4H-SiC (P63mc), La on C's site, 4H polytype, hexagonal (h) C site, charge -1, La relaxed off the site, no free-carrier scattering, 1e20 defects/cm³ by HSE06 (partly with r2SCAN force constants) + T-matrix and Boltzmann transport (remark: the same calculation in r2SCAN missed its lab check on dopants that give free carriers; the defect's scattering is probably a little low; from a small supercell, whose images affect the defect strongly) => mean defect scattering rate of 2 THz phonons 3.6 ns⁻¹, mean defect scattering rate of 3 THz phonons 120 ns⁻¹, mean defect scattering rate of 4 THz phonons 530 ns⁻¹, mean defect scattering rate of 6 THz phonons 91 ns⁻¹, mean defect scattering rate of 8 THz phonons 200 ns⁻¹, mean defect scattering rate of 12 THz phonons 200 ns⁻¹
C (Fd-3m), O on C's site, charge -2, no free-carrier scattering, 1e20 defects/cm³ by r2SCAN + T-matrix and Boltzmann transport (remark: this method missed its lab check on dopants that give free carriers) => mean defect scattering rate of 4 THz phonons 0.50 ns⁻¹, mean defect scattering rate of 6 THz phonons 3.5 ns⁻¹, mean defect scattering rate of 8 THz phonons 87 ns⁻¹, mean defect scattering rate of 12 THz phonons 180 ns⁻¹, mean defect scattering rate of 16 THz phonons 150 ns⁻¹, mean defect scattering rate of 24 THz phonons 120 ns⁻¹